Calculated properties

- BaLaAgSe3 in Cmcm: r²SCAN+rVV10 density 6.00 g/cm³, energy above competing phases -30 meV/atom, cohesive energy 4.81 eV/atom
- BaSr$_{3}$Ti$_{4}$O$_{12}$ in I4mm, Lu substitutional on Ti: r²SCAN, against HSE06's band edges defect's acceptor level, above the valence-band top 0.32 eV, defect's deepest level, from the nearer band edge 0.32 eV, peak of the defect's emission 1.98 eV, defect's classical barrier to capture 0.94 eV